First-principles data

Within r2SCAN, strontium palladium nitride (SrPdN) (No. 131) is found to have a N NQCC (absolute value) of 0.499 MHz and a frequency of the uppermost N NQR line of 0.394 MHz.